Calculated properties

We ran r²SCAN+rVV10 on trigonal Ga38As33 (space group P31m, no. 157) (nonmagnetic calculation) and found that its volumetric mass density is 5.27 g/cc, its cohesive energy (E_coh) is 3.39 eV/atom and its density of states at the Fermi level is 0.176 per eV per atom.
We ran DFT (r2SCAN) on triclinic LiCu4Mg5(SO4)5F5 (space group P-1, no. 2) and found that its volumetric mass density is 3.44 g/cc, its energy relative to competing phases is 70 meV/atom and its cohesive energy (E_coh) is 4.54 eV/atom.
We ran r²SCAN+rVV10 on triclinic Li2InGaSi2Te2Se6 (space group P1, no. 1) and found that its volumetric mass density is 4.33 g/cc, its energy relative to competing phases is 25 meV/atom and its cohesive energy (E_coh) is 3.55 eV/atom.
We ran r²SCAN+D4 on monoclinic TiNbSe4 (space group P2/m, no. 10) and found that its volumetric mass density is 5.66 g/cc, its energy relative to competing phases is 29 meV/atom and its density of states at the Fermi level is 0.42 per eV per atom.
We ran DFT (r2SCAN) on PmAlO3 (space group R-3c) and found that its volumetric mass density is 6.98 g/cc and its energy relative to competing phases is -76 meV/atom.
When triclinic Dy11Y5O24 (space group P1, no. 1) is calculated with DFT (r2SCAN), the volumetric mass density is 7.29 g/cc and the energy relative to competing phases is 2 meV/atom.
When CO2 (solid, Pa-3) is measured, the density is 1.562 g/cm³ (194.65 K, dry ice). When tetragonal CO2 (space group P42/mnm, no. 136) is calculated with r²SCAN+rVV10, the volumetric mass density is 1.81 g/cc, the energy relative to competing phases is 9 meV/atom and the cohesive energy (E_coh) is 5.84 eV/atom.
When Zr5OsTe3 (space group Pnma) is calculated with DFT (r2SCAN), the volumetric mass density is 6.89 g/cc, the energy relative to competing phases is 141 meV/atom, the cohesive energy (E_coh) is 5.54 eV/atom and the density of states at the Fermi level is 0.57 per eV per atom.